Computed values

the reaction Rh(EtCp)(cod)(g) + 30 H2O(g) → Rh(s) + 15 CO2(g) + 81/2 H2(g), cod: 1,5-cyclooctadiene by ωB97M-V with measured sublimation enthalpies (remark: this method missed its lab check) → enthalpy change of the reaction at 298 K 13.05 eV
reaction Ru(cymene)(tmm)(g) + 4 H2(g) → Ru(s) + 7 C2H4(g), cymene: p-cymene, tmm: trimethylenemethane by ωB97M(2) with measured sublimation enthalpies (remark: the same calculation in ωB97M-V missed its lab check) → enthalpy change of the reaction at 298 K 2.70 eV